According to a mean-field microkinetic model on rev-vdW-DF2 (worse than guessing on published processes), thermal ALD of Rh on Rh(211) from Rh(acac)(cod), then N2H4 (doses: 10 Pa for 2 s then 100 Pa for 10 s, with 5 s purges, acac: acetylacetonate, cod: 1,5-cyclooctadiene) (remark: this model missed its lab check; every site acts as a step edge in the model; the precursor already loosens a ligand as it lands; the model has no sink for the precursor's carbon, so any that stays limits growth; self-limited growth) has a net number of Rh atoms deposited per unit area per cycle at 400 °C of 1.2 atoms/nm².